1. amorphous gallium zinc oxide with an atomic Ga:Zn ratio of 1:1, Ga atom (bonded to 4 O at 1.78 to 1.89 Å), melt-quench model no. 1, without defects: HSE06 on r2SCAN geometries (remark: such values missed their lab check; a learned potential made the glass) quadrupole coupling C_Q of ⁷¹Ga -21.7 MHz
2. gas-phase reaction Hf(N(CH3)2)3Cp + C6H5OH → Hf(OC6H5)(N(CH3)2)3 + CpH, second reactant: a molecular model of a phenolic hydroxyl; surface modeled: an oxidised carbon mask, or a resist: PBE0-D3(BJ)//ωB97X-D3(BJ) (remark: not checked against measurements) activation enthalpy at 298 K (from separated reactants, singlet path) 40.9 kJ/mol
3. Mo self-diffusion along the Σ3 (112)[1-10] symmetric tilt grain boundary in bcc Mo: RPBE (remark: the same calculation in r2SCAN missed its lab check) formation energy of the Mo vacancy 2.46 eV, formation energy of the Mo self-interstitial 4.98 eV
4. gas-phase dissociative electron attachment e⁻ + SiMe3(OEt) → SiMe2(OEt) + CH3⁻: r2SCAN-D4//ωB97X-D3(BJ) (remark: not checked against measurements) thermochemical threshold energy at 0 K 3.79 eV
5. hexagonal Zr4Al3 (P6/mmm, No. 191), Zr_{i} defect, with one Al atom displaced off-site: PBEsol + defect scattering theory (remark: not checked against measurements; less reliable, as a host atom has left its site) residual resistivity in the dilute limit (averaged over directions) 80.6 μΩ cm per at.%
6. P21/c Hf0.5Zr0.5O2 with 12.5% of the cations replaced by Fe, charge-balanced by O vacancies at 3.12% site concentration, zero external stress, random alloy modelled by one Hf14Zr14Fe4O62 SQS: r2SCAN mean static permittivity (at fixed strain) 19.3, lowest principal static permittivity (at fixed strain) 16.6, middle principal static permittivity (at fixed strain) 19.7, highest principal static permittivity (at fixed strain) 21.5
7. monoclinic ordered In0.125Al0.875N (Cm, No. 8), B_{N} defect, chemically ordered alloy, 2a site, 4 Al neighbors, mean bond length 1.94 Å: HSE06 distance from the B atom to its nearest neighbour, Al (charge -1) 2.03 Å, displacement of the B atom from the lattice site (charge -1) 0.04 Å, distance from the B atom to its nearest neighbour, Al (charge -2) 1.99 Å, displacement of the B atom from the lattice site (charge -2) 0.07 Å
8. the gas-phase ligand exchange WF6 + Al(CH3)3 → W(CH3)F5 + Al(CH3)2F: ωB97M-V//ωB97X-D3(BJ) (remark: not checked against measurements) activation enthalpy at 298 K (from separated reactants, singlet path) 20.8 kJ/mol